Computed values

crystal, case, functional, remark, result
rutile TiO2 with 1 Mg_Ti and 1 V_O per 8-f.u. cell, "minimum-energy configuration among those tried, (110) film with in-plane lattice fixed to IrO2, SG Cm, ideal rutile axes a ≤ b, one domain, 0 K, constant strain", r2SCAN+rVV10 with PBEsol's Born charges and ε∞, "this method missed its lab check; functionals disagree on whether it's polar; for one orientation of the dopants; the cell is polar, so this may be a frozen ferroelectric's response; undoped rutile TiO2 comes out much too soft", large-signal out-of-plane permittivity over ±1 MV/cm 75.6; electric-field-induced polarisation at 1 MV/cm along the stiffer of the two film-normal directions 6.38 μC cm⁻²; stored energy density at an out-of-plane field of 1 MV/cm in the stiffer direction 3.14 J/cm³
(110) superlattice composed of the perovskites SrTiO3 and BaZrO3, "1 and 1 cation planes in turn, stress-free, space group Fmm2, pseudocubic axes a ≤ b, single domain at 0 K and fixed strain", GGA-PBEsol, "the same calculation in r2SCAN+rVV10 missed its lab check; the cell is polar, so this may be a frozen ferroelectric's response; omits the quantum motion that keeps real SrTiO3 non-polar", cross-plane relative permittivity εr between applied fields of ±1 MV/cm 62.6; out-of-plane polarisation induced by a field of 1 MV/cm 5.45 μC cm⁻²; capacitive energy density with an electric field of 1 MV/cm across the layers 2.71 J/cm³
perovskite NaTaO3, "(001) film at +1% biaxial strain, space group P21/m, pseudocubic axes a ≤ b, single domain at 0 K and fixed strain", r2SCAN+rVV10 with PBEsol's Born charges and ε∞, this method missed its lab check; the soft mode is very sensitive to the pseudopotentials, large-signal out-of-plane permittivity over ±1 MV/cm 86.7; out-of-plane induced polarization at 1 MV/cm 7.58 μC cm⁻²; out-of-plane energy storage density at 1 MV/cm 3.64 J/cm³
Ruddlesden-Popper Sr4Ti3O10 with 1 Sr replaced by La and 1 Ti replaced by Al per 2 formula units, "lowest arrangement found, stress-free, space group C2, the ideal Ruddlesden-Popper cell's axes a ≤ b, single domain at 0 K and fixed strain", GGA-PBEsol, the same calculation in r2SCAN+rVV10 missed its lab check; the soft mode is very sensitive to the pseudopotentials; its symmetry isn't settled, large-signal permittivity along a over ±1 MV/cm 125; electric-field-induced polarisation in the a direction at 1 MV/cm 10.98 μC cm⁻²; energy stored per unit volume at 1 MV/cm in the a direction 3.87 J/cm³
B1 MgO with 8 substitutional Be on the Mg sublattice per 16-formula-unit supercell, "0 K clamped monodomain response, lowest-energy atomic arrangement found, zero-stress geometry in P1, axes apc ≤ bpc ≤ cpc", GGA-PBEsol, "not checked against measurements; the rock-salt cell is probably only metastable; the rock-salt cell is far from its ideal form; r2SCAN+rVV10 misses the rise in permittivity seen in real (Be,Mg)O films", large-signal permittivity along a over ±1 MV/cm 10.0; polarization change ΔP along a under 1 MV/cm applied in the dielectrically stiffer sense 0.79 μC cm⁻²; capacitive energy density at an a-axis electric field of 1 MV/cm with the stiffer polarity 0.40 J/cm³; induced dipole moment per unit volume along a at 1 MV/cm (softer bias polarity) 0.81 μC cm⁻²; stored energy density at 1 MV/cm along a (softer field polarity) 0.40 J/cm³
rutile TiO2 with 2 Sc_Ti and 1 V_O per 8-f.u. cell, "minimum-energy arrangement among those tried, cell and ions relaxed to zero stress, Imm2, a ≤ b along the undistorted rutile axes, single-domain state, fixed cell, 0 K", GGA-PBEsol, the same calculation in r2SCAN+rVV10 missed its lab check; undoped rutile TiO2 comes out much too soft, "large-signal εr (E ∥ c, ±1 MV/cm) 41.2; c-axis induced polarization at E = 1 MV/cm 3.56 μC cm⁻²; Wst (1 MV/cm, E ∥ c) 1.78 J/cm³"
rutile TiO2 with 2 Er_Ti and 1 V_O per 16-f.u. cell, "lowest-energy configuration found, relaxed to zero stress, space group P1, ideal rutile axes with a ≤ b, single domain at 0 K and constant strain", r2SCAN+rVV10 with PBEsol's Born charges and ε∞, "this method missed its lab check; the rutile cell can't hold a distortion that may lower it; the field probably drives it into or near another form; the cell is polar, so this may be a frozen ferroelectric's response; undoped rutile TiO2 comes out much too soft", "large-signal εr (E ∥ c, ±1 MV/cm) 194; induced polarization P_ind at E = 1 MV/cm (along c, stiffer polarity) 10.47 μC cm⁻²; energy storage density at 1 MV/cm in the stiffer direction along the c axis 4.98 J/cm³; field-induced polarization at 1 MV/cm along c (softer field polarity) 23.66 μC cm⁻²; dielectric energy storage density at 1 MV/cm along the more polarizable of the +c and −c directions 11.34 J/cm³"
anatase TiO2 with 4 Ce for Ti in 8 formula units, "one quasi-random cell, stress-free, space group P21, the ideal anatase cell's axes a ≤ b, single domain at 0 K and fixed strain", GGA-PBEsol, the same calculation in r2SCAN+rVV10 missed its lab check; the anatase cell is probably only metastable; the anatase cell is partly reconstructed; functionals disagree on how polar it is, "large-signal εr (E ∥ c, ±1 MV/cm) 28.6; c-axis induced polarization at E = 1 MV/cm 2.44 μC cm⁻²; Wst (1 MV/cm, E ∥ c) 1.22 J/cm³"
rutile modification of TiO2, "(101)-oriented film, in-plane lattice fixed to that of MoO2, space group P1, axes as in undistorted rutile, single-domain state at 0 K, strain held fixed", DFT-LDA, the same calculation in r2SCAN+rVV10 missed its lab check; undoped rutile TiO2 comes out much too soft, large-signal out-of-plane permittivity over ±1 MV/cm 161; electric-field-induced polarisation at 1 MV/cm along the stiffer of the two film-normal directions 13.95 μC cm⁻²; stored energy density at an out-of-plane field of 1 MV/cm in the stiffer direction 7.18 J/cm³
perovskite SrTiO3 with 3 Ba for Sr in 8 formula units, "one quasi-random cell, stress-free, space group Cm, pseudocubic axes a ≤ b ≤ c, single domain at 0 K and fixed strain", DFT-LDA, "the same calculation in r2SCAN+rVV10 missed its lab check; seems to include a switch that may be irreversible; the cell is polar, so this may be a frozen ferroelectric's response; omits the quantum motion that keeps real SrTiO3 non-polar", large-signal permittivity along a over ±1 MV/cm 240; polarization change ΔP along a under 1 MV/cm applied in the dielectrically stiffer sense 11.65 μC cm⁻²; capacitive energy density at an a-axis electric field of 1 MV/cm with the stiffer polarity 4.52 J/cm³; induced dipole moment per unit volume along a at 1 MV/cm (softer bias polarity) 30.62 μC cm⁻²; stored energy density at 1 MV/cm along a (softer field polarity) 5.51 J/cm³
perovskite-type CaTiO3 in which lanthanum replaces 2 of the calcium atoms and aluminum replaces 2 of the titanium atoms in 8 formula units, "one special quasirandom structure, stress-free geometry, space group P1, pseudocubic a ≤ b ≤ c, mechanically clamped single domain at 0 K", GGA-PBEsol, "the same calculation in r2SCAN+rVV10 missed its lab check; the perovskite cell's tilts and polarity may come from its cation order; the cell is polar, so this may be a frozen ferroelectric's response; r2SCAN+rVV10 overestimates undoped CaTiO3's permittivity", large-signal permittivity along a over ±1 MV/cm 86.4; polarization change ΔP along a under 1 MV/cm applied in the dielectrically stiffer sense 6.56 μC cm⁻²; capacitive energy density at an a-axis electric field of 1 MV/cm with the stiffer polarity 2.99 J/cm³; induced dipole moment per unit volume along a at 1 MV/cm (softer bias polarity) 8.56 μC cm⁻²; stored energy density at 1 MV/cm along a (softer field polarity) 3.98 J/cm³
perovskite BaZrO3 with 2 Ca for Ba in 8 formula units, "one quasi-random cell, stress-free, space group Pmm2, pseudocubic axes a ≤ b ≤ c, single domain at 0 K and fixed strain", GGA-PBEsol, "not checked against measurements; the perovskite cell's tilts and polarity may come from its cation order; the cell is polar, so this may be a frozen ferroelectric's response", large-signal permittivity along a over ±1 MV/cm 61.1; electric-field-induced polarisation in the a direction at 1 MV/cm 5.32 μC cm⁻²; energy stored per unit volume at 1 MV/cm in the a direction 2.68 J/cm³
La/F co-substituted anatase TiO2 with 2 La on the Ti sublattice and 2 F on the O sublattice per 8 f.u., "lowest-energy configuration found, relaxed to zero stress, space group P-1, parent anatase axes with a ≤ b, single domain at 0 K and constant strain", r2SCAN+rVV10 with PBEsol's Born charges and ε∞, this method missed its lab check; the anatase cell is partly reconstructed, effective k value along b over ±1 MV/cm 57.2; b-axis polarisation at 1 MV/cm relative to zero field 4.98 μC cm⁻²; charged energy density for a b-axis field of 1 MV/cm 2.45 J/cm³
rutile TiO2 with 2 Ti replaced by In and 2 interstitial lithium in a supercell of 8 formula units, "lowest-energy configuration found, relaxed to zero stress, space group C2, ideal rutile axes with a ≤ b, single domain at 0 K and constant strain", GGA-PBEsol, "the same calculation in r2SCAN+rVV10 missed its lab check; the cell is polar, so this may be a frozen ferroelectric's response; undoped rutile TiO2 comes out much too soft", "large-signal εr (E ∥ c, ±1 MV/cm) 97.2; induced polarization P_ind at E = 1 MV/cm (along c, stiffer polarity) 7.76 μC cm⁻²; energy storage density at 1 MV/cm in the stiffer direction along the c axis 3.75 J/cm³; field-induced polarization at 1 MV/cm along c (softer field polarity) 9.27 μC cm⁻²; dielectric energy storage density at 1 MV/cm along the more polarizable of the +c and −c directions 4.76 J/cm³"
perovskite CaTiO3 with 5 Ti replaced by Hf in a supercell of 8 formula units, "one special quasirandom structure, stress-free geometry, space group P1, pseudocubic a ≤ b ≤ c, mechanically clamped single domain at 0 K", DFT-LDA, "not checked against measurements; the cell is polar, so this may be a frozen ferroelectric's response; r2SCAN+rVV10 overestimates undoped CaTiO3's permittivity", large-signal permittivity along a over ±1 MV/cm 46.2; polarization change ΔP along a under 1 MV/cm applied in the dielectrically stiffer sense 3.81 μC cm⁻²; capacitive energy density at an a-axis electric field of 1 MV/cm with the stiffer polarity 1.88 J/cm³; induced dipole moment per unit volume along a at 1 MV/cm (softer bias polarity) 4.20 μC cm⁻²; stored energy density at 1 MV/cm along a (softer field polarity) 2.16 J/cm³
TiO2 crystallized in the anatase phase, "(112)-oriented film under -3% biaxial strain, space group C2/c, axes of the ideal anatase cell with a ≤ b, single domain, 0 K, constant strain", GGA-PBEsol, the same calculation in r2SCAN+rVV10 missed its lab check, large-signal out-of-plane permittivity over ±1 MV/cm 62.0; out-of-plane induced polarization at 1 MV/cm 5.40 μC cm⁻²; out-of-plane energy storage density at 1 MV/cm 2.69 J/cm³